| compound | symmetry | theory | remark | V/N [Å3/atom] |
|---|---|---|---|---|
| Ti2ZrCN2 | I4/mmm | DFT (PBEsol) | - | 11 |
| SnSiO4 | Pnc2 | SevenNet-0+D3(BJ) (machine-learned potential) | doubtful: it relaxed to a cell whose proportions differ from the given one's by over 8% | 10 |